stannite CdCu₂GeSe₄(001)
functional: r2SCAN meta-GGA
surface formation energy: 0.31 J m-2

rhombohedral Fe₈Mn(10-10) [No. 148]
functional: r2SCAN meta-GGA
surface formation energy: 2.34 J m-2

monoclinic In₆S₇(101) [No. 11]
functional: r2SCAN meta-GGA
surface formation energy: 0.30 J m-2

orthorhombic Na₂O₂Pd(010) [No. 36]
functional: r2SCAN+rVV10
surface formation energy: 1.21 J m-2

cubic CoNi₃Si₈(111) [No. 221], no spin
functional: r2SCAN meta-GGA
surface formation energy: 1.30 J m-2

hexagonal CGeTiV(0001) [No. 186]
functional: r2SCAN meta-GGA
surface formation energy: 2.39 J m-2

monoclinic CoNbO₄(40-1) [No. 12], no spin
functional: r2SCAN+U
surface formation energy: 1.15 J m-2

triclinic As₈K₅Li₃O₄₀Ti₈(012) [No. 1]
functional: r2SCAN meta-GGA
remark: may be polar
surface formation energy: 0.84 J m-2